Calculated properties

optB88-vdW//rev-vdW-DF2 run on H2 adsorbed on Br-precovered Mo(110) with 6.2 Br atoms per nm², simulation cell of 1.12 nm² in the surface plane (remark: the same calculation in rev-vdW-DF2 missed its lab check on clean surfaces) finished: adsorption energy (negative values indicate binding) = -0.28 eV
r2SCAN run on interstitial Ga in a-SiOₓ with stoichiometry parameter x = 1.5, net charge +1, mean of the cells (remark: the glass is a bond-switching model) finished: total magnetic moment at the transition state of migration = 0 Bohr magnetons, Ga nearest-neighbor distance at the top of the migration barrier = 2.20 Å, glass strain energy at the top of the migration barrier = 0.58 eV
r2SCAN+rVV10 run on otherwise clean Si(001)-(2×1) with one Ge substituent in the nearest equivalent top site unbonded to the site, reaction Cl* + H* → HCl(g) (recombinative desorption) at neighbouring atoms of two dimers in one row (Si-Cl and Si-H), 2.36 nm² slab cell finished: zero-point energy correction to the reaction energy to the separated products = -0.09 eV
r2SCAN run on MoSi2 [I4/mmm, no. 139], Si monovacancy finished: Ω_rel (supercell size: 225 sites) = -2.1 Å3, shortest vacancy–Si distance = 2.45 Å
RPBE//r2SCAN+rVV10 run on rearranged form of amorphous Si3N4 with F and NH, after replacing 1.7 N per nm² by 3 F each, removal of one surface atom as SiF4(g), lateral cell area of 1.16 nm² (remark: not checked against measurements; a rebuilt layer, which a real surface needn't reach; an upper bound; one patch of a glass that a learned potential made) finished: ΔE_removal at the most favorable site found, with any ligands drawn from the surface = 3.74 eV
r2SCAN+rVV10 run on an antiparallel bilayer of HfS2 on H-MoTe2 sliding from AbA BaC to AbA CbA stacking, sites lettered from the bottom, anions in capitals, strained to a common lattice (remark: not checked against measurements; rough, as the gap is nearly or fully closed) finished: peak interlayer shear stress (out of AbA CbA stacking) = 376 MPa
LAK on r2SCAN geometries run on amorphous gallium zinc oxide with an atomic Ga:Zn ratio of 1:5, O atom (bonded to 1 Ga and 2 Zn; 2.93 Å from the defect) at interstitial H (charge -1; as a hydroxyl; nearest metals Ga at 2.4 Å, Zn at 2.5 Å, Zn at 2.5 Å, Zn at 2.6 Å and Zn at 3.0 Å) (remark: such values missed their lab check; a learned potential made the glass; it may ionize in a larger cell; metals trap two of the electrons, and in HSE06 such forms are almost never as stable as charge +1; includes a lasting rearrangement of the glass) finished: ¹⁷O quadrupolar coupling constant C_Q = 3.59 MHz
HSE06 run on C-type Sc2O3, P atom occupying an O lattice site (remark: an unsure finite-size correction; the host's gap may be too narrow; not checked against measurements) finished: (3+/5+) thermodynamic transition level above the valence band edge = 2.66 eV, (3+/5+) thermodynamic transition level below the conduction band edge = 3.05 eV
ωB97M-V//ωB97X-D3(BJ) run on precursor complex for the gas-phase ScBr3 + SiCl2 → Sc(SiBrCl2)Br2 insertion, calculated as a singlet (remark: not checked against measurements) finished: H_rel (298 K, separated reactants as zero) = -120.0 kJ/mol
RPBE at r2SCAN's lattice run on monoclinic HfO2 [P21/c], Si on Hf's site next to a vacancy of Hf, charge -4, C1 symmetry, local vibrational mode: the highest of 3 (remark: its lab check passed, but had no case like this) finished: harmonic vibrational frequency = 1084 cm⁻¹
HISS run on interstitial F in amorphous In-Zn oxide (In:Zn = 5:1), at a site where it rests at charge -1 as a fluoride ion, with F bonded to In at 2.12 Å, In at 2.19 Å, In at 2.35 Å, Fermi level at the conduction band minimum, against ½F2 (remark: a learned potential made the glass; not checked against measurements; one site in one model) finished: E_f (q = -1) = -3.87 eV
binary-encounter-Bethe (BEB) theory on Hartree-Fock orbitals with an ωB97M-V threshold run on gaseous InCl(AsH3), name: (arsine)chloroindium (remark: not checked against measurements) finished: total electron-impact ionization cross section Q_ion(70 eV) = 12.8 Å², total electron-impact ionization cross section Q_ion(100 eV) = 12.0 Å², total electron-impact ionization cross section Q_ion(200 eV) = 9.25 Å², total electron-impact ionization cross section Q_ion(500 eV) = 5.39 Å², total electron-impact ionization cross section Q_ion(1000 eV) = 3.27 Å²
rev-vdW-DF2 run on B_Si defect 3.0 Å beneath the Co/Si-terminated (100) surface of CoSi (remark: this method missed its lab check on pure metals) finished: energy change on moving the impurity to this site from an equivalent site 4.4 Å below the surface = 0.01 eV
r2SCAN run on a-In–Ga–Zn–O with cation ratio In:Ga:Zn = 3:2:1, Zn atom (bonded to 4 O; 3.57 Å from the defect) at interstitial H (charge +1; as a hydroxyl; nearest metals In at 2.5 Å, In at 2.7 Å, In at 2.7 Å, In at 2.9 Å and Ga at 2.9 Å) (remark: not checked against measurements; a learned potential made the glass; without the cell's charged background, about 0.2 eV higher per unit of positive charge; with the core hole its sign may differ) finished: Zn 1s BE shift (initial state only) vs. mean Zn BE of the defect-free film = 0.14 eV, initial-state Zn 1s core-level shift (CLS) from the same atom's binding energy in the pristine structure = 0.09 eV
ωB97X-D3(BJ) run on first-order saddle point on the gas-phase ligand-exchange pathway from SiHCl3 + Si2H6 to SiH2Cl2 + SiH3SiH2Cl, singlet-state reaction finished: bond-forming Si···Cl distance = 2.46 Å, Si–Cl Mayer bond order (forming bond) = 0.51
r2SCAN-D4//ωB97X-D3(BJ) run on gas-phase dissociative ionization e⁻ + Co(CO)2(NO)(CNMe) → Co(CO)2(NO)⁺ + CNMe + 2 e⁻, CNMe: methyl isocyanide (remark: not checked against measurements) finished: thermochemical threshold E_th(0 K) = 10.10 eV
r2SCAN run on a-In–Ga–Zn–O with cation ratio In:Ga:Zn = 1:2:1, Ga atom (bonded to 4 O; to 5 O without the defect; 2.25 Å from the defect) at an O vacancy (charge +2; the missing O was bonded to 3 Ga; nearest metals Ga at 2.0 Å, Ga at 2.1 Å, Ga at 2.2 Å, Zn at 2.7 Å and Zn at 3.1 Å) (remark: not checked against measurements; a learned potential made the glass; without the cell's charged background, about 0.2 eV higher per unit of positive charge; with the core hole its sign may differ) finished: Ga 1s BE shift (initial state only) vs. mean Ga BE of the defect-free film = 0.20 eV, initial-state Ga 1s core-level shift (CLS) from the same atom's binding energy in the pristine structure = 0.14 eV
r2SCAN+rVV10 run on tetragonal polymorph of HfO2 (P42/nmc) with 6.25% of its cation sites taken by Y and 6.25% by Nb, fully relaxed, single Hf28Y2Nb2O64 SQS (remark: not checked against measurements) finished: calculated electronic band gap (counting any defect levels) = 3.74 eV
rev-vdW-DF2 run on free-standing monolayer 1H-NbS2 with two S vacancies, one in each face and as close as they can be, laterally periodic 46-atom layer finished: work function = 6.10 eV
transition-state theory with Eckart tunneling on PW6B95-D3(BJ)//ωB97X-D3(BJ) run on ligand-exchange pathway from Nb(CH3)3Cl2 + Si2H6 to NbH(CH3)2Cl2 + CH3SiH2SiH3 in the gas phase (remark: not checked against measurements) finished: common logarithm of the high-pressure limiting rate coefficient in cm³ molecule⁻¹ s⁻¹ at 100 °C = -30.0, common logarithm of the high-pressure limiting rate coefficient in cm³ molecule⁻¹ s⁻¹ at 200 °C = -26.9, common logarithm of the high-pressure limiting rate coefficient in cm³ molecule⁻¹ s⁻¹ at 300 °C = -24.9, common logarithm of the high-pressure limiting rate coefficient in cm³ molecule⁻¹ s⁻¹ at 400 °C = -23.5
rev-vdW-DF2 run on C atom adsorbed on Ir(111) at a CH precoverage of 7.8 nm⁻², simulation cell of 1.03 nm² in the surface plane finished: shortest C-Ir distance (adsorbate C, surface Ir) = 1.92 Å
r2SCAN run on TaN(11-22) [P-6m2, no. 187], WC-type structure, 15.4 Å slab, relaxed in the 1×1 cell, cut between atomic planes 1.03 Å apart, with Ta and N outermost on both sides, for the Ta atom 0.97 Å below the outermost atom finished: outward displacement from the ideal bulk position = 0.02 Å, displacement parallel to the surface from the ideal bulk site = 0.04 Å, Bader charge = 1.65 e, closest Ta-N contact = 2.185 Å
TASK run on near-interface V_O, monoclinic HfO2(001) on amorphous SiO2, 1.7 Å into monoclinic HfO2 from interface 2, site bonded to 3 Hf (remark: one site in one model; not converged with the cell's size; the same calculation in HSE06 missed its lab check) finished: E(+2/+1) − E_v, m-HfO2 = 3.57 eV
LAK on r2SCAN geometries run on InGaZnO4 in a low-density amorphous state at 5.24 g/cm³, O atom (bonded to 2 In and 1 Ga; 3.91 Å from the defect) at interstitial H (charge -1; as H on metal; nearest metals In at 1.9 Å, In at 2.1 Å, Ga at 3.1 Å, Ga at 3.1 Å and Zn at 3.4 Å) (remark: such values missed their lab check; a learned potential made the glass; usually not the lowest form at this charge) finished: ¹⁷O quadrupolar coupling constant C_Q = 5.32 MHz
r2SCAN+rVV10 with HSE06 band edges + a polaron self-interaction correction run on wurtzite CdSe [P6_3mc, no. 186], Zr atom occupying a Cd lattice site, optimal growth conditions for doping, Zr at -1.84 eV and Cd at 0 eV on a chemical-potential scale where the pure elements are 0 (remark: not checked against measurements) finished: ΔE_f(q = +1) with the Fermi energy at the VBM = 0.21 eV
rev-vdW-DF2 run on *CHCHC → *CHCC + *H on Al3Ta(110) (Al-terminated) (remark: this method missed its lab check) finished: forward activation barrier from the adsorbed reactant = 1.61 eV
ωB97X-D3(BJ) run on bimolecular gas-phase abstraction step CH3 + PtF6 → CH3F + PtF5 finished: Δ_rS(298 K, 1 bar) = 28.8 J/(mol K), ΣZPE(products) − ΣZPE(reactants) = 16.8 kJ/mol
ωB97M-V//ωB97X-D3(BJ) run on the gas-phase dissociative ionization e⁻ + Rh(allyl)(CO)2 → Rh(allyl)(CO)⁺ + CO + 2 e⁻ (remark: not checked against measurements; far from the other functionals) finished: thermochemical threshold E_th(0 K) = 9.04 eV
PBE0-D3(BJ)//ωB97X-D3(BJ) run on gas-phase dissociative electron attachment e⁻ + Ta(NtBu)(NH2)2 → Ta(NH2)2⁻ + NtBu (remark: not checked against measurements) finished: thermochemical threshold E_th(0 K) = 5.72 eV
r2SCAN run on a-In–Ga–Zn–O with cation ratio In:Ga:Zn = 2:1:1, O atom (bonded to 1 In, 1 Ga and 1 Zn; 2.66 Å from the defect) at interstitial H (charge +1; as a hydroxyl; nearest metals Ga at 2.3 Å, In at 2.4 Å, Ga at 2.5 Å, Ga at 2.8 Å and In at 3.0 Å) (remark: not checked against measurements; a learned potential made the glass; without the cell's charged background, about 0.2 eV higher per unit of positive charge; with the core hole its sign may differ) finished: O 1s BE shift (initial state only) vs. mean O BE of the defect-free film = -0.14 eV, initial-state O 1s core-level shift (CLS) from the same atom's binding energy in the pristine structure = 0.15 eV
a collision-limit estimate on ωB97M(2)//PBE0-D3(BJ) run on gas-phase reaction [Sc(OtBu)3]2 → 2 Sc(OtBu)3 (remark: not checked against measurements) finished: upper-bound log10 k(p→∞) at 200 °C, with k in s⁻¹ = -9.4, upper-bound log10 k(p→∞) at 300 °C, with k in s⁻¹ = -3.5, upper-bound log10 k(p→∞) at 400 °C, with k in s⁻¹ = 0.6
rev-vdW-DF2//r2SCAN+rVV10 run on TMA on the clean Cu2O(111) surface, molecular adsorbate, areal density 0.81 nm⁻² (remark: not checked against measurements; at best metastable, as a reacted form is lower in r2SCAN+rVV10) finished: adsorption energy with respect to half a free trimethylaluminum dimer = -1.63 eV